| crystal | space group | method | result | experiment |
|---|---|---|---|---|
| NbTe₄I | P-1 | r2SCAN+D4, averaged at 300 K | mean hole mass 0.79 mₑ | - |
| LaNi3H6 | R-3m | r2SCAN | highest vibration at Γ, without the longitudinal shift 1406 cm⁻¹; lowest optical vibration -92 cm⁻¹ | - |
| 3R-MoS2 | R3m | HSE06+D3 | calculated least direct gap 2.35 eV; calculated band gap with spin-orbit coupling 1.21 eV; density 5.34 g/cm³; energy above competing phases -263 meV/atom | density 5.0098 g/cm³ (3R, single crystal) |
| NaTl₃ | Pm-3m | r2SCAN | calculated band gap 0.0 eV | - |
| La₃Te₄ | I-43d | r2SCAN+rVV10 | energy of formation -1.9 eV per atom | - |
| TiIrAl | P-62m | r2SCAN | density 9.80 g/cm³; energy above competing phases 17 meV/atom; cohesive energy 6.08 eV/atom; states at Fermi level 0.18 per eV per atom | - |
| KSbSe₂ | C2/c | r2SCAN | electronic permittivity 6.25 | - |
| Ba₂Ge₅Si₃O₁₈ | P-6 | r2SCAN+rVV10 | bulk modulus 128 GPa | - |